First-principles data

crystal	space group	case	functional	calculated band gap [eV]
MgZn₃SeTe₃	Cm, #8	(010) surface plane, 8.5-Å-thick slab	HISS	3.2